First-principles data

Crystal	Symmetry	Case	Theory	Remark	E(compound) − E(competing-phase mixture) in BEEF-vdW [meV per atom]
Ta2WC3	P-3m1	compare: mixture	BEEF-vdW against the same mixture relaxed again	-	143
Rb<sub>2</sub>KI<sub>2</sub>	P4/nmm, no. 129	compare: mixture	BEEF-vdW against the same mixture relaxed again	relaxed again to a volume 9% larger than its try's	33
Hf<sub>2</sub>B	C2/m, no. 12	compare: mixture	BEEF-vdW against the same mixture relaxed again	-	33
ordered Hf<sub>0.5</sub>Zr<sub>1.5</sub>C	R-3m, no. 166	compare: mixture	BEEF-vdW against the same mixture relaxed again	-	4
Cr<sub>5</sub>B<sub>4</sub>	P-4m2, no. 115	compare: mixture	BEEF-vdW against the same mixture relaxed again	-	30
Ca<sub>3</sub>Zn<sub>2</sub>S<sub>5</sub>	Pnma, no. 62	compare: mixture	BEEF-vdW against the same mixture relaxed again	-	51
Ru2Be17	R-3m	compare: mixture	BEEF-vdW against the same mixture relaxed again	-	-3
Pt<sub>2</sub>Rh<sub>3</sub>O<sub>7</sub>	P3, no. 143	compare: mixture	BEEF-vdW against the same mixture relaxed again	-	110